First-principles data

crystal & symmetry & system & theory & result \\
\hline
InSnBi & No. 160 & - & anisotropic Eliashberg theory in r2SCAN & T_c (anisotropic Eliashberg, r2SCAN) 7.5 K \\
LaFe6Pt2TlSb24 & No. 148 & temperature: 300 & r2SCAN meta-GGA & largest eigenvalue of κ_lat (r2SCAN, phonon BTE, T = 300 K) 2.52 W m⁻¹ K⁻¹; direction-averaged phonon thermal conductivity of the isotopically pure crystal at 300 K from the Boltzmann transport equation with r2SCAN 2.46 W m⁻¹ K⁻¹; four-phonon contribution to the total scattering rate of heat-carrying phonons at 300 K (BTE, r2SCAN) 10.0 %; Λ_50 at 300 K (phonon BTE, r2SCAN) 50.2 nm; BTE-calculated LTC along the a axis at 300 K using r2SCAN 2.52 W m⁻¹ K⁻¹; lattice thermal cond. κ_latt ∥ b (T = 300 K, r2SCAN, Boltzmann eq.) 2.52 W m⁻¹ K⁻¹ \\
Li2H & Pbcn & - & r2SCAN+rVV10 & ρ_calc 0.70 g cm⁻³; decomposition energy ΔE_d (compound minus competing phases) 143 meV/atom; cohesive energy E_c 2.04 eV per atom; DOS(E_F) 0.18 per eV per atom \\
molybdenum disilicide (MoSi2) & No. 180 & - & r2SCAN meta-GGA & ε_elec from r2SCAN 29.05 \\